Computed values

Task: estimate the ωB97M(2) with measured sublimation enthalpies result for the reaction Mo((CH3)3CN)2(N(CH3)2)2(g) + 7/2 CH3OH(g) → Mo(s) + 4 HN(CH3)2(g) + 7/2 CO(g) + 4 CH4(g) (remark: the same calculation in ωB97M-V missed its lab check).
Answer: reaction enthalpy at 298 K 0.52 eV